GaN/SiO2 heterostructure formed on the polar surfaces of GaN, O vacancy with added F (charge +1; 1.0 Å into the amorphous SiO2 from the interface at the Ga face (0001) of GaN; nearest its centre are F at 0.0 Å, Si at 1.7 Å and Ga at 2.1 Å) in a stack; PBEsol on HSE06 geometries (remark: atoms' shifts narrowly missed their lab check; one small model of the interface); initial-state Ga 2p binding-energy shift caused by the defect (one atom 3.1 Å from the defect's centre): 0.85 eV; initial-state O 1s binding-energy shift caused by the defect (one atom 3.2 Å from the defect's centre): 0.41 eV; initial-state Ga 2p binding-energy shift caused by the defect (one atom 3.2 Å from the defect's centre): 0.46 eV; initial-state Ga 2p binding-energy shift caused by the defect (one atom 3.5 Å from the defect's centre): 0.69 eV; initial-state N 1s binding-energy shift caused by the defect (one atom 3.6 Å from the defect's centre, the lower in value of 2 sorts there): 0.49 eV; initial-state N 1s binding-energy shift caused by the defect (one atom 3.6 Å from the defect's centre, the higher in value of 2 sorts there): 0.59 eV
Al0.25Ga0.75N/Si3N4 heterostructure formed on the polar surfaces of Al0.25Ga0.75N, N vacancy (charge +1; 3.3 Å into the Al0.25Ga0.75N from the interface at the N face (000-1) of Al0.25Ga0.75N; nearest its centre are Ga at 1.8 Å, Ga at 1.9 Å and Ga at 2.1 Å) in a stack; PBEsol on HSE06 geometries (remark: atoms' shifts narrowly missed their lab check; one small model of the interface); initial-state Ga 2p binding-energy shift caused by the defect (one atom 1.8 Å from the defect's centre): 0.82 eV; initial-state Ga 2p binding-energy shift caused by the defect (one atom 1.9 Å from the defect's centre): 0.81 eV; initial-state Ga 2p binding-energy shift caused by the defect (one atom 2.1 Å from the defect's centre): 0.89 eV; initial-state Al 2p binding-energy shift caused by the defect (one atom 2.2 Å from the defect's centre): 1.11 eV; initial-state N 1s binding-energy shift caused by the defect (one atom 2.8 Å from the defect's centre): 0.83 eV; initial-state N 1s binding-energy shift caused by the defect (one atom 3.0 Å from the defect's centre): 0.58 eV